Calculated properties

| Compound | Symmetry | Theory | Remark | Shear modulus (Hill average) [GPa] | Young's modulus (Hill average) [GPa] | Elastic constant C11 [GPa] | Elastic constant C12 [GPa] | Elastic constant C13 [GPa] | Elastic constant C33 [GPa] |
|---|---|---|---|---|---|---|---|---|---|
| YZr2Ni2 intermetallic | I4/mmm, #139 | MACE-MPA-0 (machine-learned potential) | doubtful: it relaxed to a cell whose proportions differ from the given one's by over 8% | 21.69 | 60.34 | 106.8 | 82.77 | 83.52 | 118.2 |